{"formula": "SnMgAg₂S₃Se", "sg": "Cm", "xc": "DFT (r2SCAN)", "lowest Γ-point phonon frequency excluding acoustic modes (imaginary reported as negative) [cm^-1]": 41.75}
{"formula": "ZrLi₂KCsS₄", "sg": "P2", "xc": "DFT-PBEsol", "lowest Γ-point phonon frequency excluding acoustic modes (imaginary reported as negative) [cm^-1]": 15.99, "ε∞ (isotropic average)": 3.822, "polarization-averaged long-wavelength refractive index": 1.955}
{"formula": "chalcopyrite MgGeAs₂", "xc": "PET-OMat-S+D3(BJ) (machine-learned potential)", "lowest Γ-point phonon frequency excluding acoustic modes (imaginary reported as negative) [cm^-1]": 62.52}
{"formula": "LuTaSe4", "sg": "P2/c", "case": "-3% uniaxial strain along [010], other dimensions held", "xc": "hybrid DFT (HSE06)", "lowest Γ-point phonon frequency excluding acoustic modes (imaginary reported as negative) [cm^-1]": 51.67}